Simulation summary

| formula | symmetry | method | result |
|---|---|---|---|
| Li1 Rb1 Se2 Tl1 | No. 12 | r2SCAN+rVV10 | Li–Se nearest-neighbor distance 2.55 angstrom; Tl–Se nearest-neighbor distance 2.76 angstrom; Rb–Se nearest-neighbor distance 3.39 angstrom |
| Au2 Nb1 Ni3 | No. 65 | r2SCAN meta-GGA | Nb–Ni nearest-neighbor distance 2.56 angstrom; Ni–Au nearest-neighbor distance 2.65 angstrom |
| Ir3 S2 Te4 | No. 12 | r2SCAN meta-GGA | Ir–S nearest-neighbor distance 2.44 angstrom; Ir–Te nearest-neighbor distance 2.59 angstrom |
| Pd1 Sc2 Zn16 | No. 160 | r2SCAN meta-GGA | distance between nearest zinc atoms 2.48 angstrom; Pd–Zn nearest-neighbor distance 2.61 angstrom; Sc–Zn nearest-neighbor distance 2.96 angstrom; Sc–Pd nearest-neighbor distance 3.02 angstrom |
| YTiTaIr2 | I-4m2 | r2SCAN meta-GGA | Ta–Ir nearest-neighbor distance 2.55 angstrom; Ti–Ir nearest-neighbor distance 2.55 angstrom; Y–Ir nearest-neighbor distance 3.32 angstrom |
| As1 Br1 Eu2 | No. 166 | r2SCAN+rVV10 | Eu–As nearest-neighbor distance 2.98 angstrom; Eu–Br nearest-neighbor distance 3.21 angstrom |
| C15H22N2 | No. 4 | r2SCAN+rVV10 | C–H nearest-neighbor distance 1.08 angstrom; C–N nearest-neighbor distance 1.16 angstrom; distance between nearest carbon atoms 1.38 angstrom |
| Hf5MoFe4 | P4/mmm | r2SCAN meta-GGA | Hf–Fe nearest-neighbor distance 2.73 angstrom; Hf–Mo nearest-neighbor distance 2.84 angstrom |
| Y3 Zn11 | No. 71 | r2SCAN meta-GGA | distance between nearest zinc atoms 2.47 angstrom; Y–Zn nearest-neighbor distance 3.02 angstrom |
| Se2 Ti1 | No. 166 | r2SCAN+rVV10 | Ti–Se nearest-neighbor distance 2.55 angstrom |
| K1 Rb1 S1 Si1 Te2 | No. 12 | r2SCAN+rVV10 | Si–S nearest-neighbor distance 2.20 angstrom; Si–Te nearest-neighbor distance 2.45 angstrom; K–Te nearest-neighbor distance 3.45 angstrom; Rb–Te nearest-neighbor distance 3.62 angstrom |
| Cu3Au8Al2 | C2/m | r2SCAN meta-GGA | distance between nearest copper atoms 2.45 angstrom; Au–Al nearest-neighbor distance 2.51 angstrom; Cu–Au nearest-neighbor distance 2.53 angstrom |
| La2CeBr6 | C2/m | r2SCAN+rVV10 | La–Br nearest-neighbor distance 2.97 angstrom; Ce–Br nearest-neighbor distance 3.06 angstrom |
| Cr2 Ni5 Rh2 | No. 2 | r2SCAN meta-GGA | distance between nearest nickel atoms 2.50 angstrom; Ni–Rh nearest-neighbor distance 2.51 angstrom; Cr–Ni nearest-neighbor distance 2.53 angstrom |
| Br7 Fe3 I1 | No. 1 | r2SCAN+U+rVV10 | Fe–Br nearest-neighbor distance 2.51 angstrom; Fe–I nearest-neighbor distance 2.79 angstrom |
| C2 Ni1 U1 | No. 129 | r2SCAN meta-GGA | distance between nearest carbon atoms 1.45 angstrom; Ni–C nearest-neighbor distance 2.12 angstrom; U–C nearest-neighbor distance 2.35 angstrom |
| Ag5 Au3 Ba2 | No. 72 | r2SCAN meta-GGA | Ag–Au nearest-neighbor distance 2.74 angstrom; distance between nearest silver atoms 2.77 angstrom; Ba–Au nearest-neighbor distance 3.42 angstrom |
| Y2MoMnSi2C | Cm | r2SCAN meta-GGA | Mn–C nearest-neighbor distance 1.90 angstrom; Mo–C nearest-neighbor distance 1.97 angstrom; Mn–Si nearest-neighbor distance 2.45 angstrom; Mo–Si nearest-neighbor distance 2.49 angstrom; Y–C nearest-neighbor distance 2.59 angstrom |
| Nb3Sb2S6 | P63/mcm | r2SCAN meta-GGA | Nb–S nearest-neighbor distance 2.46 angstrom; Sb–S nearest-neighbor distance 2.73 angstrom |
| Si6 Ta1 W2 | No. 21 | r2SCAN meta-GGA | distance between nearest silicon atoms 2.53 angstrom; W–Si nearest-neighbor distance 2.55 angstrom; Ta–Si nearest-neighbor distance 2.58 angstrom |
| Ge2 Ni9 Ti1 | No. 123 | r2SCAN meta-GGA | distance between nearest nickel atoms 2.49 angstrom; Ni–Ge nearest-neighbor distance 2.50 angstrom; Ti–Ni nearest-neighbor distance 2.51 angstrom |
| Ca2 Ga1 Pd4 Si3 | No. 115 | r2SCAN meta-GGA | Pd–Si nearest-neighbor distance 2.40 angstrom; Pd–Ga nearest-neighbor distance 2.51 angstrom; Ca–Pd nearest-neighbor distance 3.18 angstrom |
| ScSeI | Pmmn | r2SCAN+rVV10 | Sc–Se nearest-neighbor distance 2.68 angstrom; Sc–I nearest-neighbor distance 2.88 angstrom |
| Ba1 H1 I1 Se1 | No. 12 | r2SCAN+rVV10 | H–Se nearest-neighbor distance 1.46 angstrom; Ba–Se nearest-neighbor distance 3.22 angstrom; H–I nearest-neighbor distance 3.45 angstrom |